Computed values

crystal  theory  remark  E<sub>c</sub>(insulator) - E<sub>c</sub>(semiconductor) [eV]
1L MoTe<sub>2</sub>–amorphous Ti<sub>0.7</sub>Ga<sub>0.3</sub>O<sub>1.85</sub> interface  r²SCAN with hybrid band edges  a learned potential made the glass; this method failed its lab check  0.206